| Crystal | Space group | System | Method | Result | experimental value |
|---|---|---|---|---|---|
| GaAlBP3 | No. 20 | - | DFT-PBE | density 3.206 g/cm³; mean distance to the nearest neighbour 2.134 Å; lattice constant a 5.236 Å; lattice constant b 15.41 Å; lattice constant c 5.146 Å; mean distance from the P site to its first shell of neighbours 2.023 Å | - |
| GaAlP2 | No. 216 | - | DFT-PBE | density 3.157 g/cm³; mean distance to the nearest neighbour 2.382 Å; lattice constant a 11.01 Å | - |
| InNbO4 | No. 115 | - | DFT-PBEsol | density 6.744 g/cm³; mean distance to the nearest neighbour 2.018 Å; lattice constant a 3.504 Å; lattice constant c 5.450 Å; mean distance from the In site to its 4 nearest neighbours 2.085 Å | - |
| Au3Bi3In2Sn | P3m1 | - | DFT-PBE | density 10.54 g/cm³; mean distance to the nearest neighbour 2.931 Å; lattice constant a 4.818 Å; lattice constant c 12.27 Å; mean distance from the Bi site to its 10 nearest neighbours 3.320 Å | - |
| In2PAs | No. 40 | - | DFT-PBEsol | density 5.203 g/cm³; mean distance to the nearest neighbour 2.567 Å; lattice constant a 8.468 Å; lattice constant b 8.466 Å; lattice constant c 11.95 Å | - |
| InSn | No. 194 | - | DFT-PBEsol | density 6.862 g/cm³; mean distance to the nearest neighbour 3.053 Å; lattice constant a 4.464 Å; lattice constant c 6.551 Å; shortest distance from Sn to another atom 3.053 Å | - |
| ScWPt2 | No. 38 | - | DFT-PBEsol | density 15.86 g/cm³; mean distance to the nearest neighbour 2.673 Å; lattice constant a 4.479 Å; lattice constant b 2.837 Å; lattice constant c 10.20 Å; mean distance from the W site to its 9 nearest neighbours 2.770 Å | - |
| TaHfMoC3 | No. 156 | - | DFT-PBE | density 12.01 g/cm³; mean distance to the nearest neighbour 2.232 Å; lattice constant a 3.183 Å; lattice constant c 7.743 Å; mean distance from the Hf site to its 6 nearest neighbours 2.288 Å | - |
| Ga4SbAs3 | No. 215 | [110] axis strained uniaxially by -1.5% | DFT-PBEsol | density 5.424 g/cm³; mean distance to the nearest neighbour 2.478 Å; shortest distance from Ga to its first shell of neighbours 2.463 Å; longest distance from Ga to its first shell of neighbours 2.585 Å; mean transverse strain 0.379 % | - |
| Ta2O5 | No. 55 | - | DFT-PBE | density 5.844 g/cm³; mean distance to the nearest neighbour 1.874 Å; lattice constant a 5.769 Å; lattice constant b 12.05 Å; lattice constant c 3.613 Å; shortest distance from Ta to another atom 1.828 Å | Ta2O5 (phase not stated): density 7.93 g/cm³ (298 K) |
| RuPdSi2 | No. 4 | - | DFT-PBEsol | density 8.347 g/cm³; mean distance to the nearest neighbour 2.451 Å; lattice constant a 4.716 Å; lattice constant b 4.709 Å; lattice constant c 4.726 Å; β of the conventional cell 91.73 ° | - |
| rhombohedral SnTe | - | - | DFT-PBEsol | density 6.621 g/cm³; lattice constant a 4.438 Å; lattice constant c 10.87 Å; mean distance from the Sn site to its 6 nearest neighbours 3.138 Å | SnTe (Fm-3m): density 6.478 g/cm³ |
| Pb2HgH6 | No. 139 | - | DFT (r2SCAN) | density 9.127 g/cm³; mean distance to the nearest neighbour 2.106 Å; lattice constant a 4.292 Å; lattice constant c 12.27 Å; mean distance from the Pb site to its 4 nearest neighbours 2.335 Å | - |
| Ga3NP2 | P3m1 | - | DFT-PBEsol | density 4.616 g/cm³; mean distance to the nearest neighbour 2.153 Å; lattice constant a 3.639 Å; lattice constant c 8.943 Å; mean distance from the Ga site to its first shell of neighbours 2.218 Å | - |
| SiTa | I-4m2 | - | DFT-PBE | density 10.25 g/cm³; mean distance to the nearest neighbour 2.540 Å; lattice constant a 4.877 Å; lattice constant c 2.847 Å; mean distance from the Ta site to its 6 nearest neighbours 2.642 Å | - |
| Cs3RbCl4 | I4/mmm | - | DFT-PBE | density 3.610 g/cm³; mean distance to the nearest neighbour 3.590 Å | - |